Calculated properties

Crystal & Symmetry & System & Functional & Calculated lowest direct bandgap [eV] \\
\hline
Mg3ZnO4 & C2/m & +1.6% biaxial strain in the (010) plane & HSE06 & 5.316 \\
K₂SnH₆ & P3̄m1 & - & PBEsol & 1.000 \\
RuAsTe & P2₁/c & strained +3.6% in shear between [100] and [010] & LDA & 1.105 \\
Ba₂SrTeO₆ & R3̄ & - & HSE06 & 5.398 \\
AlBN2 & Cm & -0.75% biaxial strain in the (001) plane & rev-vdW-DF2 & 3.494 \\
Mg₂Cd₃SSe₄ & R3m & +1.5% equibiaxial strain in (0001), other strain components zero & HSE06 & 1.988 \\
Ag2InBSe4 & I-4 & - & TASK & 1.710 \\
Cd₃Mg₃S₅Te & P3m1 & - & SCAN+rVV10 & 0.546 \\
K₃TaSeTe₃ & R3m & - & TASK & 2.256 \\
GaAlSb2 & P3m1 & +1% uniaxial strain along [0001] & GLLB-SC & 0.473 \\
CoI₃ & R3̄ & at 1.5 gigapascals & DD-r2SCANH & 1.711 \\
Mg₂AsPS₆ & R3 & - & DD-PBE0 & 3.424 \\